Calculated properties

Calculations on electrons in the conduction band of tetragonal CuGaGeS4 [I-4, No. 82] with HSE06+SOC yield an absolute Seebeck coefficient S(T = 300 K) at doping level N = 1e+18 cm⁻³ of -420 uV/K, an absolute Seebeck coefficient S(T = 300 K) at doping level N = 1e+19 cm⁻³ of -243 uV/K, an absolute Seebeck coefficient S(T = 300 K) at doping level N = 1e+20 cm⁻³ of -107 uV/K and an absolute Seebeck coefficient S(T = 300 K) at doping level N = 1e+21 cm⁻³ of -42 uV/K.
Calculations on tetragonal PrCo2B2 [I4/mmm, No. 139] with r2SCAN yield a maximum phonon energy of 80 meV.